HSE06 predicts that monoclinic Al₅NP₃Sb [Cm, no. 8] has an electronic DOS in a window of about ±0.4 eV centered on the Fermi energy of 0.043 states/eV per atom.
HSE06 gives orthorhombic Ta₃WNi₂ [Fmm2, no. 42] an electronic DOS in a window of about ±0.4 eV centered on the Fermi energy of 0.606 states/eV per atom, an ω_max(Γ) of the simulation cell of 365.9 cm-1 and a mixing enthalpy with respect to I4/mcm W₂Ni and I4/mcm Ta₂Ni of -18.70 meV per atom.
TPSS gives tetragonal Ag₂CuAuSb₂ [P4̄m2, no. 115] an electronic DOS in a window of about ±0.4 eV centered on the Fermi energy of 0.300 states/eV per atom.
LDA gives tetragonal Cu₂FeI₄ [I4̄2m, no. 121] an electronic DOS in a window of about ±0.4 eV centered on the Fermi energy of 0.508 states/eV per atom and a largest on-site spin moment of 3.137 μB.
HSE12s gives tetragonal YNi₂Si₂ [I4/mmm, no. 139] an electronic DOS in a window of about ±0.4 eV centered on the Fermi energy of 0.428 states/eV per atom.
PBEsol gives cubic RuRh₃ [Pm3̄m, no. 221] an electronic DOS in a window of about ±0.4 eV centered on the Fermi energy of 1.229 states/eV per atom, an isotropic shear modulus μ (Hill approximation) of 193.0 GPa, a VRH-averaged elastic modulus E of 479.5 GPa, an ω_max(Γ) of the simulation cell of 224.3 cm-1, an alloy formation energy referenced to the Fm3̄m phases of rhodium and ruthenium of 6.381 meV per atom and a ν_H of 0.242.
PBEsol predicts that trigonal Sn₄Cd₂SeTe₅ [P3m1, no. 156] (at the lattice parameters of Sn₄Ge₂SeTe₅) has an electronic DOS in a window of about ±0.4 eV centered on the Fermi energy of 0.237 states/eV per atom.
PBEsol gives SrScGa [P4/nmm] an electronic DOS in a window of about ±0.4 eV centered on the Fermi energy of 0.670 states/eV per atom and an ω_max(Γ) of the simulation cell of 243.7 cm-1.
r2SCAN gives tetragonal Zr₄CuRh [P4/mmm, no. 123] an electronic DOS in a window of about ±0.4 eV centered on the Fermi energy of 0.738 states/eV per atom and an ω_max(Γ) of the simulation cell of 223.9 cm-1.
r2SCAN predicts that WPO4 [Amm2] has an electronic DOS in a window of about ±0.4 eV centered on the Fermi energy of 0.303 states/eV per atom and an ω_max(Γ) of the simulation cell of 1016 cm-1.
MS-PBEl predicts that monoclinic Cd₃Au₃Ag₂ [C2/m, no. 12] has an electronic DOS in a window of about ±0.4 eV centered on the Fermi energy of 0.276 states/eV per atom.
r2SCAN predicts that tetragonal TaNb₃W₂Zn₂ [I4mm, no. 107] has an electronic DOS in a window of about ±0.4 eV centered on the Fermi energy of 0.490 states/eV per atom, an ω_max(Γ) of the simulation cell of 241.9 cm-1 and a mixing enthalpy with respect to P4/mmm Nb₂WZn and P4/mmm Ta₂WZn of 0.527 meV per atom.
optB88-vdW gives tetragonal SrRuP [P4/nmm, no. 129] an electronic DOS in a window of about ±0.4 eV centered on the Fermi energy of 0.567 states/eV per atom.
revTPSS gives WMo2 [Fmmm] an electronic DOS in a window of about ±0.4 eV centered on the Fermi energy of 0.586 states/eV per atom.
AM05 gives rhombohedral HfCu₃Se₃S [R3m, no. 160] an electronic DOS in a window of about ±0.4 eV centered on the Fermi energy of 0.678 states/eV per atom and a mixing enthalpy with respect to P4̄3m HfCu₃S₄ and P4̄3m HfCu₃Se₄ of -3.395 meV per atom.
N12 predicts that monoclinic Ca₂YLuCo₄Ge₄ [C2/m, no. 12] has an electronic DOS in a window of about ±0.4 eV centered on the Fermi energy of 0.822 states/eV per atom.
PBEsol+SOC gives monoclinic Fe₂RuCo₃Ga₆ [C2/m, no. 12] (remark: doubtful: the result may owe much to the strain of another method's geometry) an electronic DOS in a window of about ±0.4 eV centered on the Fermi energy of 0.676 states/eV per atom, a largest on-site spin moment of 1.349 μB and a largest absolute orbital contribution to an atom's magnetic moment of 0.042 μB.
MS1 gives CaHf2Ir2 [Fmmm] an electronic DOS in a window of about ±0.4 eV centered on the Fermi energy of 0.579 states/eV per atom.
MS-PBEl gives orthorhombic NbS (niobium monosulfide) [Cmcm, no. 63] an electronic DOS in a window of about ±0.4 eV centered on the Fermi energy of 0.610 states/eV per atom.
HISS gives Ca3LaPd2Zn4 [C2] an electronic DOS in a window of about ±0.4 eV centered on the Fermi energy of 0.403 states/eV per atom and a mixing enthalpy with respect to Immm Ca₂PdZn₂ and Immm La₂PdZn₂ of 2.665 meV per atom.
LDA predicts that monoclinic LiCa₂La₃Co₃Cu₃ [C2, no. 5] has an electronic DOS in a window of about ±0.4 eV centered on the Fermi energy of 0.724 states/eV per atom.
HISS+SOC predicts that monoclinic CuPb₂As₃ [Cc, no. 9] ((010) biaxial strain, ε_∥ = +3%, ε_⊥ = 0) has an electronic DOS in a window of about ±0.4 eV centered on the Fermi energy of 0.126 states/eV per atom.
HSE06 predicts that ZrTa2Rh9 [P-3m1] (-1% uniaxial strain along [11-20]) has an electronic DOS in a window of about ±0.4 eV centered on the Fermi energy of 0.406 states/eV per atom, an energy relative to the unstrained structure of 1.985 meV per atom and a uniaxial normal stress (compression negative) of -4.453 GPa.
MS-B86bl gives monoclinic Fe₂RhAu [C2/m, no. 12] an electronic DOS in a window of about ±0.4 eV centered on the Fermi energy of 0.716 states/eV per atom, a spin polarisation near the Fermi level of -49.18 % and a largest on-site spin moment of 3.146 μB.
r2SCAN gives tetragonal Li₂HfZn₃ [P4/mmm, no. 123] an electronic DOS in a window of about ±0.4 eV centered on the Fermi energy of 0.458 states/eV per atom.
PBEsol+SOC gives ScRuCo2C [P4/mmm] an electronic DOS in a window of about ±0.4 eV centered on the Fermi energy of 0.581 states/eV per atom, a largest on-site spin moment of 0.530 μB and a largest absolute orbital contribution to an atom's magnetic moment of 0.008 μB.
PBEsol predicts that tetragonal AuZnAl₄ [I4₁/amd, no. 141] has an electronic DOS in a window of about ±0.4 eV centered on the Fermi energy of 0.240 states/eV per atom, an isotropic shear modulus μ (Hill approximation) of 52.49 GPa, a VRH-averaged elastic modulus E of 133.2 GPa, an elastic stiffness constant C11 of 146.2 GPa, an elastic stiffness constant C12 of 72.69 GPa and an elastic stiffness constant C13 of 71.21 GPa.
LDA gives tetragonal CrNi₂PtN [P4/mmm, no. 123] an electronic DOS in a window of about ±0.4 eV centered on the Fermi energy of 1.168 states/eV per atom, a spin polarisation near the Fermi level of 26.90 % and a largest on-site spin moment of 1.875 μB.
PBEsol gives monoclinic Sn₅GeSi₃C [Cm, no. 8] an electronic DOS in a window of about ±0.4 eV centered on the Fermi energy of 0.089 states/eV per atom, an ω_max(Γ) of the simulation cell of 541.6 cm-1 and a mixing enthalpy with respect to Imm2 Sn₅GeSi₄ and Imm2 Sn₅GeC₄ of 46.92 meV per atom.
HSE06 predicts that orthorhombic CaCu₂O₃ [Pmmn, no. 59] has an electronic DOS in a window of about ±0.4 eV centered on the Fermi energy of 0.199 states/eV per atom.
MS2 predicts that Ta2WAl9 [Fmmm] has an electronic DOS in a window of about ±0.4 eV centered on the Fermi energy of 0.324 states/eV per atom.
r2SCAN+SOC predicts that Ba2Br5 [Ibam] (-0.75% biaxial strain in the (001) plane) has an electronic DOS in a window of about ±0.4 eV centered on the Fermi energy of 0.224 states/eV per atom.